First-principles data

We ran r2SCAN on r2SCAN+rVV10 geometries on a surface Ru atom (bonded to 9 Ru, and to Al of the adsorbate; level with the adsorbate-free surface's top heavy atom; one of 3 alike) beside reacted AlMe2Cl (split into CH3Al (on Ru), CH3 (on Ru) and Cl (on Ru)) on pristine Ru(0001) (at a coverage of 0.99/nm²) (remark: other products may be lower) and found that its ground-state Bader charge of Ru is -0.46 e, its Ru Bader charge (core-hole state, incl. hole charge) is -0.67 e and its full span of initial-state Ru 3d5/2 XPS shifts within the set of like atoms (highest − lowest) is 0.06 eV.

When a surface Ru atom (bonded to 6 Al and 4 Ru, and to Sn of the adsorbate; level with the adsorbate-free surface's top heavy atom) beside reacted Sn(NMe2)4 (split into C6H18N3Sn (on Al and Ru) and C2H6N (on Al and Ru)) on clean RuAl(110) (at a coverage of 1.00/nm²) is calculated with r2SCAN on r2SCAN+rVV10 geometries (remark: other products may be lower), the ground-state Bader charge of Ru is -2.04 e and the Ru Bader charge (core-hole state, incl. hole charge) is -1.90 e.